DFT results

PET-OMAD-S (machine-learned potential) gives antiperovskite Ti3AlC (remark: without LO-TO splitting) a highest-frequency Γ mode without LO–TO splitting of 711 1/cm.